We ran r2SCAN+D3(BJ) on the Hg₄ZnS₅(112̄0) surface (space group R3m, rhombohedral) (film 4.2 angstroms in thickness) (remark: doubtful: it includes the strain energy of another functional's geometry) and found that its specific surface energy is 0.31 J/m2. When the MgCdZn₂O₄(010) surface (space group Amm2, orthorhombic) (film 3.9 angstroms in thickness) is calculated with DFT-PBEsol, the specific surface energy is 2.65 J/m2. We ran SevenNet-0 (machine-learned potential) on the (001) surface of tetragonal WSi2 (space group I4/mmm) (15.6 Å film) and found that its specific surface energy is 1.13 J/m2. When the InGaZnO₄(112̄0) surface (space group R3m, rhombohedral) (film 6.6 angstroms in thickness) is calculated with MACE-MPA-0 (machine-learned potential), the specific surface energy is 0.98 J/m2. When the Pd(001) surface (film 7.7 angstroms in thickness) is calculated with DFT-PBE (remark: doubtful: it includes the strain energy of another functional's geometry), the specific surface energy is 1.52 J/m2. As measured, Pd (fcc, Fm-3m) has a mean surface energy of 2.1 J/m². When the γ-CuTi-type TiAg(100) surface (film 7.2 angstroms in thickness) is calculated with PET-OMat-S (machine-learned potential), the specific surface energy is 1.52 J/m2. We ran SevenNet-0 (machine-learned potential) on the NbMnP(010) surface (space group Pnma, orthorhombic) (film 7.1 angstroms in thickness) and found that its specific surface energy is 2.13 J/m2. When the Al₂PAs(112̄0) surface (space group R3m, rhombohedral) (film 9.9 angstroms in thickness) is calculated with PET-OMAD-S+D3(BJ) (machine-learned potential), the specific surface energy is 1.16 J/m2. We ran DFT-PBEsol on the Ni₂GaAs(010) surface (space group Pmc2₁, orthorhombic) (film 11.4 angstroms in thickness) and found that its specific surface energy is 1.56 J/m2. We ran DFT-PBE on the (100) surface of SnSi2CGe2 (space group I-4m2) (7.3 Å film) (remark: doubtful: it includes the strain energy of another functional's geometry) and found that its specific surface energy is 0.25 J/m2. When the (110) surface of AlN (space group F-43m) (6.2 Å film) is calculated with PBE+D3(BJ) (remark: doubtful: it includes the strain energy of another functional's geometry), the specific surface energy is 2.59 J/m2. We ran DFT (LDA) on the (010) surface of IrPd3 (space group P21/m) (3.9 Å film) and found that its specific surface energy is 2.59 J/m2. We ran DFT (LDA) on the Bi₃SbS₂Te₄(010) surface (space group Cm, monoclinic) (film 6.3 angstroms in thickness) and found that its specific surface energy is 0.52 J/m2. When the TaN(101̄0) surface (space group P6₃/mmc, hexagonal) (film 10.1 angstroms in thickness) is calculated with DFT (r2SCAN) (remark: doubtful: it includes the strain energy of another functional's geometry), the specific surface energy is 1.84 J/m2. When the CsCl-type LiHg(110) surface (space group Pm3̄m, cubic) (film 9.2 angstroms in thickness) is calculated with DFT (LDA), the specific surface energy is 0.72 J/m2. When the (010) surface of TiVSi2 (space group Cmmm) (6.3 Å film) is calculated with DFT-PBE (remark: doubtful: it includes the strain energy of another functional's geometry), the specific surface energy is 1.27 J/m2. When the (110) surface of CdHgTe2 (space group Pmc21) (8.0 Å film) is calculated with PET-OMat-S (machine-learned potential), the specific surface energy is 0.12 J/m2. When the orthorhombic Ca₃NAs(001) surface (film 6.7 angstroms in thickness) is calculated with DFT-PBEsol, the specific surface energy is 0.83 J/m2. We ran DFT (r2SCAN) on the PtPdSi₂(010) surface (space group Pmc2₁, orthorhombic) (film 18.0 angstroms in thickness) (remark: doubtful: it includes the strain energy of another functional's geometry) and found that its specific surface energy is 2.09 J/m2. We ran PBE+D3 on the K₆Cl₅Br(110) surface (space group P2/m, monoclinic) (film 11.8 angstroms in thickness) (remark: doubtful: it includes the strain energy of another functional's geometry) and found that its specific surface energy is 0.52 J/m2. We ran DFT-PBE on the theta-Al₂O₃(001) surface (film 5.5 angstroms in thickness) (remark: doubtful: it includes the strain energy of another functional's geometry) and found that its specific surface energy is 1.25 J/m2. Experiment gives Al2O3 (phase not stated) a mean surface energy of 0.905 J/m² (polycrystal). When the orthorhombic CaCl₂(001) surface (space group Pnnm, orthorhombic) (film 8.2 angstroms in thickness) is calculated with MACE-MPA-0 (machine-learned potential) (remark: doubtful), the specific surface energy is 0.33 J/m2. When the simple cubic Ge(111) surface (film 4.6 angstroms in thickness) is calculated with DFT (r2SCAN), the specific surface energy is 0.67 J/m2. As measured, Ge (Fd-3m) has a surface energy of 1.06 J/m² ((111) face). We ran PET-MAD-S 1.6 (machine-learned potential) on the (111) surface of Fe (space group Fm-3m) (5.9 Å film) and found that its specific surface energy is 3.04 J/m2. Experimentally, Fe (phase not stated) has a mean surface energy of 2.08 J/m² (at melting point). We ran DFT (LDA) on the Na₂Au₃(100) surface (space group Immm, orthorhombic) (film 9.5 angstroms in thickness) (remark: doubtful: it includes the strain energy of another functional's geometry) and found that its specific surface energy is 0.77 J/m2. When the Au(001) surface (film 4.1 angstroms in thickness) is calculated with EAM (force field), the specific surface energy is 1.47 J/m2. As measured, Au (fcc, Fm-3m) has a mean surface energy of 1.4 J/m² (solid surface tension). We ran DFT-PBE on the W₂MoSi₆(001) surface (space group C222, orthorhombic) (film 19.8 angstroms in thickness) and found that its specific surface energy is 1.99 J/m2. We ran DFT-PBEsol on the MnP(100) surface (space group Pnma, orthorhombic) (film 10.3 angstroms in thickness) and found that its specific surface energy is 2.90 J/m2. We ran EAM (force field) on the PdAu₃(100) surface (space group C2/m, monoclinic) (film 9.4 angstroms in thickness) and found that its specific surface energy is 1.05 J/m2. We ran DFT-PBEsol on the Cd₂ZnS₂Se(100) surface (space group I4̄m2, tetragonal) (film 4.1 angstroms in thickness) and found that its specific surface energy is 0.34 J/m2. When the MoSi2-type FeAl₂(110) surface (film 4.2 angstroms in thickness) is calculated with MEAM (force field), the specific surface energy is 1.03 J/m2. When the rhombohedral Bi(112̄0) surface (space group R3̄m, rhombohedral) (film 6.9 angstroms in thickness) is calculated with PET-OMat-S (machine-learned potential), the specific surface energy is 0.52 J/m2. Measurements on Bi (phase not stated) find a mean surface energy of 0.55 J/m² (523 K).